Ni2Si (No. 62), neutral v(Ni) center, rich limits set by the pure elements or spontaneous vacancies, ignoring other compounds / r2SCAN (remark: not checked against measurements) / formation energy (Ni-rich): 1.15 eV / formation energy (Si-rich): 0.36 eV
O vacancy transport along the (101) twin in m-HfO2, charge 0 / r2SCAN (remark: this method missed its lab check; not relaxed in its magnetic state; a lower path may exist) / migration barrier (along [010]): 2.87 eV / migration barrier in the easiest direction minus the bulk's: 0.92 eV / migration barrier in the easiest direction minus the bulk's, plus the segregation energy: 0.09 eV
freestanding ZrO2 membrane with (110) faces and 8 cation layers, derived from the cubic Fm-3m polymorph, with 3 H2O taken up on each face per 36 Å² cell / r2SCAN+rVV10 (remark: not checked against measurements; the film left that phase as it relaxed, and what it became depends on the search; some molecules are loosely bound and turn easily; sensitive to the arrangement of H) / mean bond length in cation layer 7 (counted from the face with the higher vacuum level): 2.132 Å / mean bond length in cation layer 8 (counted from the face with the higher vacuum level): 2.136 Å
dissociation of adsorbed HCOOH into adsorbed CHOH and O on Rh(111) with 1.9 preadsorbed Cp ligands per nm², 1.57 nm² cell / rev-vdW-DF2 (remark: this method missed its lab check on clean surfaces' barriers) / reverse activation barrier from the separately adsorbed products: 0.77 eV
pristine GaN(10-10), ordered monolayer of the sulfonic acid C8H18O3S (R-SO3H → RSO3* + H*, R = octyl, H* on a surface anion), 2.43 molecules per nm², 2 per cell / rev-vdW-DF2 / number of gauche bonds in the tails: 0 per cell / mean number of bonds to the surface: 2 per molecule / mean bond length from the molecule's O to the surface's Ga: 1.99 Å
alpha-quartz SiO2, S(O)–Zr(Si) center, charge +1, spin 1/2, about C1 symmetry, nucleus: O with 1 Si at 1.61 Å and 1 Zr at 1.90 Å, 2.91 Å from the atom with the most spin / r2SCAN on HSE06 geometries / quadrupole coupling eQVzz/h of ¹⁷O: -2.59 MHz / net spin on the atom (in its Voronoi cell): 0.019 electrons
CuCl2(001), reaction Cu(PF3)2* + 2 Cl* → Cu vacancy + CuCl2(PF3)2(g) at a top Cu atom (originally bonded to 4 Cl), 1.67 nm² cell / r2SCAN+rVV10 (remark: not checked against measurements; a lower magnetic state may exist; an electron also moves, which the equation doesn't show; another spin state is close in energy; its electronic state is in doubt) / desorption energy of the etch product: 1.83 eV
bilayer of H-MoSeTe (Te-Mo-Se from the bottom) on H-MoSeTe (Se-Mo-Te from the bottom) in AbA CbC stacking, sites lettered from the bottom, anions in capitals / optB86b-vdW (remark: not checked against measurements) / computed band gap: 1.20 eV
IrSi (Pnma), V migration by the vacancy mechanism, on Ir's site, paired with a vacancy of Ir, axes b < a < c / PBEsol on r2SCAN geometries (remark: not checked against measurements) / solute-vacancy binding energy (positive if they attract): 0.15 eV
Ti5Si3 (P63/mcm), Ar trapped at a vacancy of Ti, the lowest of the inequivalent Ti sites / r2SCAN+rVV10 on rescaled r2SCAN geometries (remark: not checked against measurements; includes the vacancy's move to another kind of site) / log10 of the vacancies per host atom needed to trap half of the Ar (100 °C): -13.1 / log10 of the vacancies per host atom needed to trap half of the Ar (400 °C): -8.0 / log10 of the vacancies per host atom needed to trap half of the Ar (800 °C): -5.6
HfSSe/ZrS2 van der Waals bilayer sliding from AbC AcB to AbC BaC stacking, upper HfSSe layer with Se facing ZrS2, S facing vacuum and Hf in between, sites lettered from the bottom, anions in capitals, strained to a common lattice / optB86b-vdW (remark: not checked against measurements; sensitive to the choice of valence shells) / interlayer binding energy (in AbC AcB stacking): 21.27 meV/Å² / sliding barrier (out of AbC AcB stacking): 14.97 meV per unit cell / sliding barrier per area (out of AbC AcB stacking): 1.289 meV/Å² / sliding barrier (out of AbC BaC stacking): 9.56 meV per unit cell / peak interlayer shear stress (out of AbC AcB stacking): 285 MPa
elementary step Ta(CH3O)4(NH3)* → Ta(CH3O)4(NH2)* + H* on the N-terminated (10-11) surface of ε-phase TaN / harmonic transition-state theory on RPBE//rev-vdW-DF2 / log10 of the forward rate constant in s⁻¹ (200 °C): 4.0 / log10 of the forward rate constant in s⁻¹ (300 °C): 5.6 / log10 of the forward rate constant in s⁻¹ (400 °C): 6.8
amorphous Hf2Si2O5N2 network, reaction Hf-O + HBr → Hf-Br + H-O of one molecule with one Hf-O bond, lowest found in a search over such bonds / PBE0-D3(BJ) on r2SCAN+rVV10 geometries (remark: barely checked against measurements; a learned potential made the glass; probably about 0.2 eV too low, to judge by coupled cluster on molecules; the search is unsure in glasses with a metal; the molecule may have easier ways to react; the attacked bond doesn't fully break) / transition-state energy (relative to the free gas and the empty glass): 0.48 eV
beta-Ga2O3, Be(Ga)–S(O) center, charge 0, spin 1/2, on the Ga site with 4 O at a mean 1.84 Å and the O site with 3 Ga at a mean 1.91 Å, about Cs symmetry, nucleus: O with 3 Ga at 1.84 to 1.95 Å, 2.89 Å from the atom with the most spin, mean of 2 alike / HSE06 (remark: this charge is never the stable one) / isotropic ¹⁷O hyperfine coupling a: -14.2 MHz / axial ¹⁷O hyperfine coupling b (A∥ = a + 2b): -6.86 MHz / quadrupole coupling eQVzz/h of ¹⁷O: 5.29 MHz / field-gradient asymmetry η: 0.43 / net spin on the atom (in its Voronoi cell): 0.040 electrons / net s spin on the atom (in its PAW sphere): 0.002 electrons
BP (No. 216), in tension along [110], other stresses relaxed / r2SCAN (remark: on a k-mesh that may miss the band edges; past the first instability in r2SCAN) / computed band gap (at 22.5% tensile strain): 0.00 eV / computed band gap (at 25% tensile strain): 0.00 eV / computed band gap (at 27.5% tensile strain): 0.00 eV / computed band gap (at 30% tensile strain): 0.00 eV / computed band gap (at 32.5% tensile strain): 0.00 eV
(2×1)-reconstructed Si(100) surface with one Si–OH and one Si–H per dimer, all Si–OH on the same side of the row, surface O atom (bonded to H and Si, and to B of the adsorbate; donating an H bond to O; level with the adsorbate-free surface's top heavy atom) beside intact adsorbed BMe3, coverage 0.85 per nm² / r2SCAN ΔSCF on r2SCAN+rVV10 geometries (remark: its lab check passed, but had no case like this; the surface is metastable, as it has a lower form) / core-level O 1s binding energy (from the vacuum level of the adsorbate-free surface, calibrated to one measured line): 537.14 eV